First-principles data

Within DFT (PBE), Li2BaMgP2O8 (space group P-3) is found to have a lattice constant a of 5.090 Å, a lattice constant c of 7.183 Å, a density of 3.766 g/cm³ and a mean distance to the nearest neighbour of 1.754 Å.

Within rSCAN, ZrSiSe4 (space group P-4m2) (P = 1 GPa) is found to have a density of states within about 0.2 eV of the Fermi level of 0.157 states/eV per atom.

IrCu2Al6 (space group I4/mmm) (P = 3 GPa) was studied in MS2, where its density of states within about 0.2 eV of the Fermi level equals 0.329 states/eV per atom.

InScAl2S6 (space group Cm) was studied in r2SCAN meta-GGA, where its volume equals 20.9 Å³ per atom.

Within r2SCAN meta-GGA, GeZrO4 (space group R-3m) (on the lattice of HfZrO4) is found to have a theoretical band gap of 1.58 eV.

Within HSE06 hybrid DFT, a sheet of VOCl (remark: doubtful: this k-mesh is coarse for a metal) is found to have an ionization energy of 7.17 eV.

Within PBE+SOC, a sheet of MoReS2Se2 (biaxial in-plane strain ε = +1.5%) (remark: doubtful) is found to have a work function of 4.05 eV.

WMo (space group R3) (+0.5% uniaxial strain along [1-100]) was studied in DFT (PBE), where its theoretical band gap equals 0.00 eV.

Pd2Si (space group Fm-3m) was studied in DFT (PBEsol), where its lattice constant a equals 5.660 Å, its density equals 8.826 g/cm³, its mean distance to the nearest neighbour equals 2.451 Å, its shortest distance from Pd to its first shell of neighbours equals 2.451 Å and its longest distance from Pd to its first shell of neighbours equals 2.451 Å. In experiments on Pd2Si (P-62m), the density is 9.6 g/cm³.

FeCoNi2 (space group Cm) (+1% (001) biaxial strain) was studied in MACE-MPA-0 (machine-learned potential), where its volume equals 11.3 Å³ per atom.

Within r2SCAN meta-GGA, Mg6AuSb (space group Amm2) (in the Mg6CuSb lattice) is found to have a density of states within about 0.2 eV of the Fermi level of 0.284 states/eV per atom.

ordered InAs0.4Sb0.6 (space group R3m) was studied in PET-OMAD-S (machine-learned potential), where its formation energy equals -0.10 eV per atom.